compound, space group, case, theory, remark, result
Fe2Co2PtNi7, "P4/mmm, no. 123", "Pb atom occupying a Pt lattice site, site fraction 1/4", DFT (PBEsol), -, substitution energy E_sub 0.91 eV
HfTiSe3Te, P3m1, "I substituting for Te, 1 in 4", v2-sregTM, -, DOS near EF (about ±0.4 eV) 0.450 states/eV per atom
InAlAsSb, "R3m, no. 160", "neutral Sb-on-Al antisite defect, 28-atom simulation cell", DFT (r2SCAN), -, mean outward relaxation of the nearest neighbours around the defect 0.276 Å; maximum host-atom displacement 0.307 Å
Y5RuIn4, "P4/mmm, no. 123", "neutral In vacancy (12-fold site), 40-atom simulation cell", DFT (r2SCAN), -, DOS near EF (about ±0.4 eV) 0.553 states/eV per atom
LaCo4Al, P-6m2, "Zr substituting for La, 1 in 6", HISS, -, DOS near EF (about ±0.4 eV) 0.382 states/eV per atom; spin polarization near EF -2.67 %; net spin magnetisation per cell 39.25 μB; largest local spin magnetic moment μ_spin 1.952 μB
MgNi2P2, "I4/mmm, no. 139", -, DFT (r2SCAN), -, unit-cell edge length a 3.817 Å; cell parameter along the c axis 8.993 Å
Yb2NbAsO8, I-4m2, -, hybrid DFT (HSE06), -, bulk modulus B0 149 GPa
ZrRu35, "P-6m2, no. 187", -, DFT (PBEsol), -, DOS near EF (about ±0.4 eV) 0.825 states/eV per atom
CuInSnTeSe3, P1, -, PET-MAD-S 1.6+D3(BJ) (machine-learned potential), -, bulk modulus B0 35 GPa
Y2ZnSn, "P-1, no. 2", -, hybrid DFT (HSE06), -, DOS near EF (about ±0.4 eV) 0.674 states/eV per atom
PtNi2Cu3Al6, "Fmm2, no. 42", -, AM05, -, DOS near EF (about ±0.4 eV) 0.244 states/eV per atom
La3AuGa3Ge2, P-62m, -, DFT (PBEsol), -, calculated VBM–CBM gap 0.00 eV
Ag3ScAl2O6, "C2/m, no. 12", -, MACE-MPA-0+D3(BJ) (machine-learned potential), -, arithmetic mean of the Voigt and Reuss shear moduli 62.94 GPa; E_VRH 165.8 GPa; Γ-point frequency of the computational cell's topmost phonon branch 652.7 cm⁻¹; alloy formation enthalpy from the R-3m parent compounds AgAlO2 and AgScO2 22.75 meV/atom; ν_VRH 0.317; longitudinal acoustic velocity (polycrystalline average) 6.287 km/s
HfPtAl, "P-62m, no. 189", -, PBEsol+SOC, -, atomic volume 17.1 Å³ per atom
Al2S2Se, "C2/m, no. 12", "isolated sheet, 2L", r2SCAN+D3(BJ), -, directionally averaged hole effective mass (harmonic mean) 0.424 m_0
Mg3Pd(11-20) surface, "P63/mmc, no. 194", 4.6 Å thick layer, DFT (PBEsol), doubtful, vacuum work function 3.45 eV